Calculated properties

Calculations on an O atom (of a hydroxyl; neighbours Zn at 1.96 Å (which has 4 O), Zn at 2.14 Å (5 O), Ga at 2.30 Å (6 O); H at 0.983 Å; 0.98 Å from the defect) at interstitial H (charge +1; as a hydroxyl; nearest metals Ga at 2.5 Å, Zn at 2.5 Å, Zn at 2.7 Å, Ga at 2.8 Å and Ga at 3.0 Å) in InGaZnO$_4$ in the amorphous phase with HSE06 on r²SCAN geometries (remark: such values missed their lab check; a learned potential made the glass; includes a lasting rearrangement of the glass) yield a ¹⁷O quadrupole coupling constant (C_Q) of -4.66 MHz and an electric field gradient asymmetry parameter of 0.71.